VNi6Ge (P4/mmm) by r2SCAN => energy of formation -0.21 eV per atom
SbO(AsO<sub>4</sub>) (P2<sub>1</sub>2<sub>1</sub>2<sub>1</sub>) by r2SCAN => computed band gap 2.74 eV
Ba6TiNb4O18 (R-3m), no spin by r2SCAN => computed band gap 2.79 eV
ScCo3C (Pm-3m) by r2SCAN+rVV10 => density 6.96 g/cm³, energy above competing phases 86 meV/atom, cohesive energy 5.56 eV/atom, states at Fermi level 0.44 per eV per atom
ScSbO4 (Cmmm) by r2SCAN => energy of formation -2.55 eV per atom
Pb<sub>3</sub>SnO<sub>5</sub> (P2<sub>1</sub>) by G0W0 with spin-orbit coupling => computed band gap 3.67 eV
Ag<sub>2</sub>GeTe<sub>2</sub>Se (Cmc2<sub>1</sub>) by HSE06+D3 => computed least direct gap 0.89 eV, computed band gap with spin-orbit coupling 0.68 eV, density 6.18 g/cm³, energy above competing phases 69 meV/atom
Y<sub>5</sub>W<sub>2</sub>O<sub>12</sub>(1 1 -2) surface (C2/m) by HSE06, as a correction to r2SCAN+U+rVV10 (remark: the crystal distorts in a learned potential) => ionisation energy by HSE06 4.09 eV, electron affinity by HSE06 at the most stable face 2.71 eV
C40 niobium disilicide by r2SCAN => energy of formation -0.53 eV per atom [expt.: formation enthalpy = -138 kJ/mol (298 K)]
CaZrNi<sub>2</sub>As<sub>2</sub> (P-3m1) by r2SCAN, quasi-harmonic to first order => mean linear thermal expansion at 300 K by r2SCAN 11.0 10⁻⁶/K, mean linear thermal expansion from 300 to 1000 K by r2SCAN 11.6 10⁻⁶/K, mean Grüneisen parameter at 300 K by r2SCAN 1.49, thermal pressure coefficient at 300 K by r2SCAN 3.34 MPa/K
wolframite-type nickel molybdate by r2SCAN+U => energy of formation -1.74 eV per atom [expt.: NiMoO4 (C2/m): formation enthalpy = -251.3 kcal/mol (298 K)]
MgAlH5 (C2221), (001) surface by r2SCAN => semilocal electron affinity 2.61 eV, semilocal ionisation energy 6.53 eV
Pt<sub>5</sub>Cu<sub>4</sub>Ge (P4/m) by r2SCAN => bulk modulus 214 GPa
YMnSi (P4/nmm) by r2SCAN => energy of formation -0.67 eV per atom
Li2In2GeSe6 (Cc), (11-1) surface by r2SCAN+rVV10 => surface energy 0.46 J/m²
BaGaBi2 (Cccm) by r2SCAN+rVV10 => shear modulus 13 GPa, Young's modulus 34 GPa